Computed values

Crystal	System	Theory	Remark	Result
low-density amorphous InGaZnO₄ (5.53 g/cm³)	H on metal at an O vacancy holding two H (charge +2)	HSE06 on r2SCAN geometries	such values missed their lab check, which had only other elements; a learned potential made the glass; some sites include a lasting rearrangement of the glass	²H quadrupole coupling e²qQ/h (C_Q), average magnitude over 8 sites 0.061 MHz; ²H C_Q magnitude (min. of 8 sites) 0.031 MHz; ²H quadrupole coupling e²qQ/h (C_Q), largest magnitude among 8 sites 0.079 MHz; 1σ variation over 8 sites in the unsigned ²H NMR quadrupolar coupling C_Q 0.016 MHz
amorphous SiO₂ with 4.1 OH/nm²	reaction O-H* + WF6 → O-WF5* + HF at a full inhibitor layer of bis(dimethylamino)dimethylsilane (bound by SiMe2(NMe2)2 + H* → SiC4H12N* + C2H7N; 2.1 per nm²), 1.45 nm² supercell	optB88-vdW//r2SCAN+rVV10	not checked against measurements; one patch of a glass that a learned potential made; the slab has a lower form	energy of the transition state with respect to the separated reactants 0.79 eV; transition-state energy relative to the adsorbed state 1.36 eV; transition-state energy difference between the inhibited and uninhibited surfaces (inhibited − uninhibited, each at its best site) 0.69 eV; energy of the adsorbed products relative to the separated reactants 0.14 eV; reaction energy between isolated reactants and isolated products 0.24 eV